First-principles data

- clean Ru(0001), surface Ru atom (bonded to 9 Ru, and to F of the adsorbate; level with the adsorbate-free surface's top heavy atom; one of 11 alike) beside the adsorbed product of the step WF4* → WF3* + F* (earlier: WF6 dissociates at its bond to F, then the fragment gives F to the face), surface coverage 0.99 nm⁻²: r²SCAN+rVV10 (remark: the product may have lower forms) lower end of the Ru–Ru bond-length range 2.56 Å, longest Ru–Ru bond 2.77 Å, Ru–F bond length to the adsorbate 2.25 Å